At the r²SCAN level, Pr(SO4)Cl in #14 shows an electrons per atom (filled shells, Pr 5d) of 1.1, a band centre from the valence band top (filled shells, Pr 5d) of -3.25 eV, an electrons per atom (filled shells, S 3p) of 1.2, a band centre from the valence band top (filled shells, S 3p) of -6.34 eV, an electrons per atom (filled shells, Cl 3p) of 5.4 and a band centre from the valence band top (filled shells, Cl 3p) of -1.26 eV. According to r²SCAN, CoNi15Ge4 in P4/mmm has an electrons per atom (filled shells, Ge 4p) of 3.1 and a band centre from the Fermi level (filled shells, Ge 4p) of -5.02 eV. According to r²SCAN, Sr2PrSbO6 in P21/c has an electrons per atom (filled shells, Pr 5d) of 1.3, a band centre from the valence band top (filled shells, Pr 5d) of -2.13 eV, an electrons per atom (filled shells, Sb 5s) of 0.7, a band centre from the valence band top (filled shells, Sb 5s) of -6.93 eV, an electrons per atom (filled shells, Sb 5p) of 1.1 and a band centre from the valence band top (filled shells, Sb 5p) of -3.75 eV. According to r²SCAN, Ba2LaAu6 in #191 has an electrons per atom (filled shells, Au 5d) of 9.8 and a band centre from the Fermi level (filled shells, Au 5d) of -4.53 eV. At the r²SCAN level, Au4GaSn in #12 shows an electrons per atom (filled shells, Sn 5s) of 1.7, a band centre from the Fermi level (filled shells, Sn 5s) of -7.15 eV, an electrons per atom (filled shells, Sn 5p) of 2.7 and a band centre from the Fermi level (filled shells, Sn 5p) of -4.16 eV. At the r2SCAN+rVV10 level, Rb2NaBi in P63/mmc shows an electrons per atom (filled shells, Rb 4p) of 6.0, a band centre from the valence band top (filled shells, Rb 4p) of -12.22 eV, an electrons per atom (filled shells, Bi 6s) of 1.8, a band centre from the valence band top (filled shells, Bi 6s) of -9.11 eV, an electrons per atom (filled shells, Bi 6p) of 4.7 and a band centre from the valence band top (filled shells, Bi 6p) of -0.51 eV. At the r2SCAN+rVV10 level, Ba2PdPtBi4 in #38 shows an electrons per atom (filled shells, Bi 6s) of 1.8, a band centre from the Fermi level (filled shells, Bi 6s) of -11.16 eV, an electrons per atom (filled shells, Bi 6p) of 3.7 and a band centre from the Fermi level (filled shells, Bi 6p) of -2.84 eV. According to r²SCAN, ThRh2B2C in #139 has an electrons per atom (filled shells, B 2p) of 2.3, a band centre from the Fermi level (filled shells, B 2p) of -4.71 eV, an electrons per atom (filled shells, C 2p) of 3.3 and a band centre from the Fermi level (filled shells, C 2p) of -4.41 eV.